First-principles data

- NbSiC2 (space group #115): PBEsol lattice constant a 3.193 Å, lattice parameter c 4.797 Å, ρ 4.924 g/cc, mean nearest-neighbour (NN) spacing 1.960 Å, average distance between Nb and its 4 nearest neighbours 2.077 Å
- In4GaSb5 (indium gallium antimonide) (space group #160): PBEsol lattice constant a 4.555 Å, lattice parameter c 55.80 Å, ρ 5.653 g/cc, mean nearest-neighbour (NN) spacing 2.769 Å, closest atom–atom distance 2.655 Å
- Ag-Cu-Ni-Al compound AgCuNiAl (space group #216), point defect Ge_Al, substitution level 1/8: PBE lattice constant a 6.023 Å, mean distance between the dopant and its 8 nearest neighbours 2.588 Å, relative change in volume per atom 0.388 %
- Mo4Al2CN (space group P-3m1): PBE lattice constant a 2.970 Å, lattice parameter c 13.79 Å